Computed values

trigonal AlB<sub>2</sub>P<sub>2</sub>As(11-20) in P3m1, film thickness 6.7 Å by r2SCAN → electron affinity (EA) 4.68 eV
InGaSSe, nanosheet by PBE (remark: doubtful) → electron affinity (EA) 4.70 eV